DFT results

Task: estimate the r²SCAN result for BaBe13 [P-3].
Answer: bulk modulus 76 GPa

Task: estimate the r2SCAN+rVV10 result for the (110) facet of Ac₂MgHfSe₆ [P2₁/c, No. 14].
Answer: surface energy 0.8 J/m2